Simulation summary

Compound, Symmetry, System, Method, Remark, net magnetization [μ_B/atom], lab value
Cd3HgMn2Te6, P3m1, on the lattice of Cd3HgZn2Te6, CAM-B3LYP, -, 0.83, -
Rb2VF4, "I4/mmm, No. 139", -1% biaxial strain parallel to (001), r²SCAN+D3(BJ), -, 0.00, -
Mg3Mn3Se4Te2, "P3m1, No. 156", -, r²SCAN, not the ground state, 1.25, -
CoZnSn2O6, "R3, No. 146", -, LDA, -, 0.30, -
Sc3CoIn2, "P4/mmm, No. 123", -2.4% biaxial strain parallel to (110), PBEsol, -, 0.06, -
L12 FePt3, Pm-3m, -1.6% biaxial strain in the (001) plane, MVS, not the ground state, 1.26, "unstrained FePt3 (disordered fcc, Fm-3m): saturation moment per atom 1 μB (disordered by cold working, low temperature)"
tetragonal Fe2B, -, -, r²SCAN+SOC, -, 1.54, saturation moment per atom 1.27 μB (CuAl2 type)
CuCo2Ni2, C2/m, -, r²SCAN, -, 0.98, -